DFT results

At the r²SCAN level, IrCo₃Nb₄ (I4/mmm) (uniaxially strained by -4.5% along [110]) shows a volume of 14.4 Å³ per atom.
At the LDA level, GaCuSTe (I2₁2₁2₁) shows a volume of 21.9 Å³ per atom.
According to HSE06, MnZn2CoSe4 (P-42m) (+0.75% uniaxial strain along [001]) has a volume of 24.4 Å³ per atom.
According to LDA, NaKTeBr₆ (P312) (uniaxially strained by +1% along [112̄0]) has a volume of 32.4 Å³ per atom.